| compound | symmetry | case | functional | 1D u_rms (O, 0 K, HSE06) [Å] | 1D u_rms (O, 298 K, HSE06) [Å] |
|---|---|---|---|---|---|
| Mg2Ge3O8 | P4332 | element: O | harmonic phonons in HSE06 (as a correction to r²SCAN's) | 0.0513 | 0.072 |
| V2SnO6 | P42/mnm, tetragonal | element: O | harmonic phonons in HSE06 (with PBEsol+U's Born charges) | 0.0524 | 0.069 |